We ran r2SCAN+rVV10 on a free-standing (101) film of 5 cation layers cut from tetragonal (P42/nmc) HfO2 (indexed on a 3.6 × 3.6 × 5.2 Å cell, with 3 H2O taken up on each face per 45 Å² cell) (remark: not checked against measurements; it may have no barrier to the lower form; only metastable) and found that its vertical distance from cation layer 1 to cation layer 2, counted from the surface and averaged over the upper and lower faces is 3.025 Å and its vertical distance from cation layer 2 to cation layer 3, counted from the surface and averaged over the upper and lower faces is 2.968 Å.

When an isolated slab with 5 metal-atom layers built from bulk non-polar Pbcn Hf$_{0.5}$Zr$_{0.5}$O$_2$ in the (101) orientation (Miller indices referred to a 4.9 × 5.7 × 5.2 Å cell, alternating Hf and Zr planes, clean surface) is calculated with r2SCAN+rVV10 (remark: not checked against measurements; it may have no barrier to the lower form; only metastable), the interlayer spacing between cation layers 1 and 2 (numbered from the surface with the higher vacuum level) is 1.266 Å, the interlayer spacing between cation layers 2 and 3 (numbered from the surface with the higher vacuum level) is 2.031 Å, the interlayer spacing between cation layers 3 and 4 (numbered from the surface with the higher vacuum level) is 1.851 Å and the interlayer spacing between cation layers 4 and 5 (numbered from the surface with the higher vacuum level) is 1.554 Å.

When a free-standing (010) film of 6 cation layers cut from monoclinic (P21/c) ZrO2 (with 1 HF taken up on each face per 27 Å² cell) is calculated with r2SCAN+rVV10 (remark: not checked against measurements), the vertical distance from cation layer 1 to cation layer 2, counted from the surface and averaged over the upper and lower faces is 2.619 Å, the vertical distance from cation layer 2 to cation layer 3, counted from the surface and averaged over the upper and lower faces is 2.626 Å and the vertical distance from cation layer 3 to cation layer 4, counted from the surface and averaged over the upper and lower faces is 2.614 Å.